Computed values

Q: What does r2SCAN meta-GGA give for carbon trapped by the copper vacancy in CuAl2 [No. 140] (C coordinated by 5 Al)?
A: The shortest C-Al distance is 1.93 Å, the distance of C from the nearest ideal Al site (an occupied one) is 1.53 Å and the distance of C from the nearest vacated Cu site is 2.6 Å.